DFT results

With r²SCAN, we obtain for ordered Sr0.8Ca0.2Mg (P4/mmm, #123) a field gradient Vzz (Ca) of 0.71 ×10²¹ V/m², a field gradient's asymmetry (Ca) of 0.00, a quadrupole coupling size (Ca) of 0.697 MHz and a highest NQR line (Ca) of 0.149 MHz.
With r²SCAN, we obtain for Co2NiGa8 (Cmmm, #65) a field gradient Vzz (Co) of 0.65 ×10²¹ V/m², a field gradient's asymmetry (Co) of 0.29, a quadrupole coupling size (Co) of 6.57 MHz, a highest NQR line (Co) of 1.40 MHz, a field gradient Vzz (Ni) of 3.45 ×10²¹ V/m² and a field gradient's asymmetry (Ni) of 0.85.
Calculations on CuMg2V2O8 (P21/c, #14) with r²SCAN yield a field gradient Vzz (Cu) of -14.4 ×10²¹ V/m², a field gradient's asymmetry (Cu) of 0.17, a quadrupole coupling size (Cu) of 76.6 MHz, a highest NQR line (Cu) of 38.5 MHz, a field gradient Vzz (Mg) of 0.61 ×10²¹ V/m² and a field gradient's asymmetry (Mg) of 0.72.
Calculations on MoInSn (Fddd, #70) with r²SCAN yield a field gradient Vzz (Mo) of -8.55 ×10²¹ V/m², a field gradient's asymmetry (Mo) of 0.09, a quadrupole coupling size (Mo) of 4.55 MHz, a highest NQR line (Mo) of 1.36 MHz, a field gradient Vzz (In) of 28.3 ×10²¹ V/m² and a field gradient's asymmetry (In) of 0.82.
With r²SCAN, we obtain for Mg2Ru2Ge (P4/mbm, #127) a field gradient Vzz (Mg) of 2.30 ×10²¹ V/m², a field gradient's asymmetry (Mg) of 0.57, a quadrupole coupling size (Mg) of 11.1 MHz, a highest NQR line (Mg) of 3.14 MHz, a field gradient Vzz (Ru) of 2.88 ×10²¹ V/m² and a field gradient's asymmetry (Ru) of 0.96.
Calculations on C10H8FNO2S (P-1) with r²SCAN+rVV10 yield a field gradient Vzz (N) of -8.23 ×10²¹ V/m², a field gradient's asymmetry (N) of 0.25, a quadrupole coupling size (N) of 4.07 MHz, a highest NQR line (N) of 3.31 MHz, a field gradient Vzz (S) of 2.40 ×10²¹ V/m² and a field gradient's asymmetry (S) of 0.74.
With r²SCAN, we obtain for pyrochlore indium pyrosilicate a field gradient Vzz (In) of -14.3 ×10²¹ V/m², a field gradient's asymmetry (In) of 0.00, a quadrupole coupling size (In) of 268 MHz, a highest NQR line (In) of 44.6 MHz, a field gradient Vzz (Si) of -0.056 ×10²¹ V/m² and a field gradient's asymmetry (Si) of 0.00.
Calculations on AgRuF6 (F-43m) with r²SCAN yield a field gradient Vzz (Ag) of -0.005 ×10²¹ V/m², a field gradient's asymmetry (Ag) of 0.00, a field gradient Vzz (Ru) of -0.094 ×10²¹ V/m², a field gradient's asymmetry (Ru) of 0.00, a quadrupole coupling size (Ru) of 1.05 MHz and a highest NQR line (Ru) of 0.314 MHz.
With r²SCAN+U, we obtain for YCr(PO4)2 (P-3m1, #164) a field gradient Vzz (P) of -2.28 ×10²¹ V/m² and a field gradient's asymmetry (P) of 0.00.
With r²SCAN, we obtain for α-sodium monouranate a field gradient Vzz (Na) of -0.60 ×10²¹ V/m², a field gradient's asymmetry (Na) of 0.60, a quadrupole coupling size (Na) of 1.51 MHz, a highest NQR line (Na) of 0.800 MHz, a field gradient Vzz (U) of -84.3 ×10²¹ V/m² and a field gradient's asymmetry (U) of 0.12.
Calculations on Y2CuZn (P4/mmm, #123) with r²SCAN yield a field gradient Vzz (Y) of 0.08 ×10²¹ V/m², a field gradient's asymmetry (Y) of 0.00, a field gradient Vzz (Cu) of -0.14 ×10²¹ V/m², a field gradient's asymmetry (Cu) of 0.00, a quadrupole coupling size (Cu) of 0.761 MHz and a highest NQR line (Cu) of 0.380 MHz.
Calculations on Ag2HgGeTe2S2 (Fmm2, #42) with r²SCAN+rVV10 yield a field gradient Vzz (Te) of -51.3 ×10²¹ V/m², a field gradient's asymmetry (Te) of 0.72, a field gradient Vzz (S) of 12.1 ×10²¹ V/m², a field gradient's asymmetry (S) of 0.04, a quadrupole coupling size (S) of 20.4 MHz and a highest NQR line (S) of 10.2 MHz.
With r²SCAN, we obtain for ZrMo3Fe8 (P3m1, #156) a field gradient Vzz (Zr) of 0.57 ×10²¹ V/m², a field gradient's asymmetry (Zr) of 0.00, a quadrupole coupling size (Zr) of 2.43 MHz and a highest NQR line (Zr) of 0.729 MHz.
Calculations on Pd7SnAs2Te2 (I4/mmm) with r²SCAN yield a field gradient Vzz (Te) of -13.7 ×10²¹ V/m² and a field gradient's asymmetry (Te) of 0.00.
With r²SCAN, we obtain for Au5Sn2Ge2 (C2/m, #12) a field gradient Vzz (Sn) of -6.43 ×10²¹ V/m², a field gradient's asymmetry (Sn) of 0.93, a field gradient Vzz (Ge) of -6.39 ×10²¹ V/m², a field gradient's asymmetry (Ge) of 0.62, a quadrupole coupling size (Ge) of 30.3 MHz and a highest NQR line (Ge) of 4.89 MHz.
With r²SCAN, we obtain for ScNi2Au (P4/mmm, #123) a field gradient Vzz (Sc) of 0.55 ×10²¹ V/m², a field gradient's asymmetry (Sc) of 0.00, a quadrupole coupling size (Sc) of 2.93 MHz, a highest NQR line (Sc) of 0.628 MHz, a field gradient Vzz (Ni) of -2.41 ×10²¹ V/m² and a field gradient's asymmetry (Ni) of 0.69.
Calculations on In2SiSeS2 (P-1, #2) with r²SCAN+rVV10 yield a field gradient Vzz (Si) of -2.14 ×10²¹ V/m², a field gradient's asymmetry (Si) of 0.99, a field gradient Vzz (Se) of 21.5 ×10²¹ V/m² and a field gradient's asymmetry (Se) of 0.17.
Calculations on Nd2Ti2O5S2 (I4/mmm, #139) with r²SCAN yield a field gradient Vzz (Ti) of 2.50 ×10²¹ V/m², a field gradient's asymmetry (Ti) of 0.00, a quadrupole coupling size (Ti) of 14.9 MHz, a highest NQR line (Ti) of 3.20 MHz, a field gradient Vzz (S) of 1.42 ×10²¹ V/m² and a field gradient's asymmetry (S) of 0.00.
Calculations on ScInMo2O8 (P-3m1, #164) with r²SCAN+U yield a field gradient Vzz (Sc) of -0.91 ×10²¹ V/m², a field gradient's asymmetry (Sc) of 0.00, a quadrupole coupling size (Sc) of 4.86 MHz, a highest NQR line (Sc) of 1.04 MHz, a field gradient Vzz (In) of -4.77 ×10²¹ V/m² and a field gradient's asymmetry (In) of 0.00.
With r²SCAN+rVV10, we obtain for K3Na3MgBr8 (R-3m, #166) a field gradient Vzz (K) of -1.43 ×10²¹ V/m², a field gradient's asymmetry (K) of 0.27, a quadrupole coupling size (K) of 2.08 MHz, a highest NQR line (K) of 1.05 MHz, a field gradient Vzz (Na) of 0.28 ×10²¹ V/m² and a field gradient's asymmetry (Na) of 0.33.
Calculations on CaInPuCl6 (P-31c, #163) with r²SCAN+U yield a field gradient Vzz (Ca) of 0.45 ×10²¹ V/m², a field gradient's asymmetry (Ca) of 0.27, a quadrupole coupling size (Ca) of 0.447 MHz, a highest NQR line (Ca) of 0.095 MHz, a field gradient Vzz (In) of -0.192 ×10²¹ V/m² and a field gradient's asymmetry (In) of 0.43.
With r²SCAN, we obtain for Mg3GaSn2 (Cmmm, #65) a field gradient Vzz (Ga) of 4.05 ×10²¹ V/m², a field gradient's asymmetry (Ga) of 0.63, a quadrupole coupling size (Ga) of 16.7 MHz, a highest NQR line (Ga) of 8.91 MHz, a field gradient Vzz (Sn) of 11.4 ×10²¹ V/m² and a field gradient's asymmetry (Sn) of 0.10.
Calculations on Ti4ZnInO2 (P-6m2, #187) with r²SCAN yield a field gradient Vzz (Zn) of -9.61 ×10²¹ V/m², a field gradient's asymmetry (Zn) of 0.00, a quadrupole coupling size (Zn) of 28.3 MHz, a highest NQR line (Zn) of 8.50 MHz, a field gradient Vzz (In) of -19.9 ×10²¹ V/m² and a field gradient's asymmetry (In) of 0.00.
Calculations on Ti5NbRh6 (Immm) with r²SCAN yield a field gradient Vzz (Nb) of 4.86 ×10²¹ V/m², a field gradient's asymmetry (Nb) of 0.64, a quadrupole coupling size (Nb) of 37.6 MHz and a highest NQR line (Nb) of 6.05 MHz.